Calculated properties

| Crystal | Case | Method | Remark | Result |
|---|---|---|---|---|
| rearranged form of bare monoclinic HfO2(001), then modified (O replaced by S: 8.5 per nm²) | recoil ejection of Hf from the surface, kick along the outward normal to the Hf atom, which has 2 Hf-O and 4 Hf-S bonds to the surface and lies 1.38 Å below the highest atom, 1.06 nm² cell at 0 K, one trajectory after a recoil of 14.1 eV, the departing fragment being the kicked atoms with any ligands that hung on them, less any that have broken away | r²SCAN molecular dynamics | may be off, as the trajectory didn't conserve energy well | fragment rise at 14.71 fs 0.56 Å; fragment rise at 27.79 fs 1.00 Å; fragment rise at 45.26 fs 1.54 Å; fragment rise at 63.25 fs 2.05 Å; fragment rise at 81.25 fs 2.53 Å; fragment rise at 102.25 fs 3.03 Å |
| reconstructed amorphous SiO2 with OH, plus 0.7 HF per nm² | recoil ejection of SiF(OH) from the surface, SiF(OH) launched outward along the surface normal with 15.68 eV, all its atoms at one velocity, 2 Si-O surface bonds, Si 2.58 Å below the highest atom, 1.45 nm² cell at 0 K, single run, the outgoing fragment being the kicked atoms with any ligands still hanging on, minus any that broke away | r²SCAN molecular dynamics | a learned potential made the glass | fragment rise at 154.25 fs 3.52 Å; fragment rise at 191.75 fs 4.00 Å |
| (111) surface of copper, initially bare, with 6.1 hydrogen atoms added per square nanometer | recoil ejection of Cu from the surface, kick along the outward normal to the Cu atom, which has 9 Cu-Cu and 2 Cu-H bonds to the surface and lies 0.94 Å below the highest atom, 0.66 nm² cell at 0 K, one trajectory after a recoil of 5.279 eV, the departing fragment being the kicked atoms with any ligands that hung on them, less any that have broken away | r²SCAN molecular dynamics | - | fragment rise at 13.99 fs 0.55 Å; fragment rise at 27.19 fs 1.06 Å; fragment rise at 40.39 fs 1.53 Å; fragment rise at 55.79 fs 2.02 Å; fragment rise at 73.39 fs 2.50 Å; fragment rise at 99.79 fs 3.04 Å |